Computed values

beta-Si3N4 (space group P63/m), vacancy of N, charge +2, spin 1/2, on the N site with 3 Si at a mean 1.73 Å, about Cs symmetry, nucleus: N with 3 Si at 1.68 to 1.76 Å, 3.79 Å from the atom with the most spin, mean of 2 alike by r2SCAN on HSE06 geometries (remark: this charge is never the stable one) -> ¹⁴N quadrupole coupling constant e²qQ/h -2.11 MHz, N↑ − N↓ in the atom's Voronoi cell 0.021 electrons